LiZn2GaS4 (I-42m) by r2SCAN+D3(BJ) (remark: doubtful: it includes the strain energy of another functional's geometry) → enthalpy of formation -1.14 eV/atom
TiRhCoGe (R3m) by DFT (PBEsol) (remark: doubtful: the gap is so narrow that the bands may be inverted) → me* 0.61 m₀